formula; space group; method; density of states N(E) averaged over approximately EF ± 0.2 eV [states/eV per atom]; GH [GPa]; Hill Young's modulus EH [GPa]; elastic tensor component C11 [GPa]; elastic tensor component C12 [GPa]; elastic tensor component C13 [GPa]
intermetallic ScIn2Al; P4/mmm, #123; DFT-PBEsol; 0.458; 38.29; 97.80; 127.5; 44.01; 47.93